compound  system  functional  remark  smallest bond length between B of the adsorbate and Rh of the surface [Å]  intra-adsorbate B–H bond length [Å]
BH adsorbed on Rh(111) precovered with 13.9 F per nm²  1.01 nm² cell  rev-vdW-DF2  an adsorbed state may be short-lived  2.06  1.20